* HfNb2Sn [P21/m], (010) surface, 3.6 Å film: HSE06 theoretical band gap E<sub>g</sub> 0.0 eV
* Ag3TeSe3Br [R3m]: TASK theoretical band gap E<sub>g</sub> 1.7 eV
* MgCe<sub>2</sub>Ni<sub>2</sub> [P4/mbm, #127]: r2SCAN theoretical band gap E<sub>g</sub> 0.0 eV
* Sc<sub>3</sub>RhNi<sub>2</sub>Sn<sub>3</sub> [P-62m, #189], (10-10)-oriented surface, 12.6 Å thick film: HSE06 theoretical band gap E<sub>g</sub> 0.0 eV
* Ta5Ru [P4/mmm], (110) surface, 11.3 Å film: HSEsol+SOC theoretical band gap E<sub>g</sub> 0.0 eV
* TlNbOF<sub>4</sub> [C2, #5], (100)-oriented surface, 4.6 Å thick film: HSE06 theoretical band gap E<sub>g</sub> 5.7 eV
* Ba<sub>2</sub>CaRuO<sub>6</sub> [Fm-3m, #225], (110)-oriented surface, 8.8 Å thick film: PBEsol (remark: not the ground state) theoretical band gap E<sub>g</sub> 0.0 eV
* HfZrTi<sub>6</sub>N<sub>8</sub> [Fmmm, #69]: PBEsol theoretical band gap E<sub>g</sub> 0.0 eV
* WCr, (001) film, thickness of about 12 Å, with substitution of the outermost W by V: MS-PBEl (remark: doubtful) theoretical band gap E<sub>g</sub> 0.0 eV
* MgCdSSe [P4/mmm, #123], (110)-oriented surface, 10.9 Å thick film: r2SCAN theoretical band gap E<sub>g</sub> 0.6 eV
* HfPtS<sub>3</sub>Se [Pm, #6], sheet, 1L nanosheet: LDA theoretical band gap E<sub>g</sub> 0.8 eV
* SrTe<sub>3</sub> [P-42<sub>1</sub>m, #113], (100)-oriented surface, 11.6 Å thick film: PBEsol+D3(BJ) theoretical band gap E<sub>g</sub> 1.0 eV